Computed values

## Cu2HgSnTeSe3 [Cm]
HSE06 results
calculated band gap: 0.29 eV

## Ag2Co2O7 [Fd-3m]
r2SCAN results
bulk modulus B: 200 GPa